We ran r2SCAN on Pt₅Ga₃ deposited on Si(111) and found that its interface energy E_int is -0.45 J/m2.
We ran r2SCAN on W deposited on ZnSe(110) and found that its interface energy E_int is 2.21 J/m2.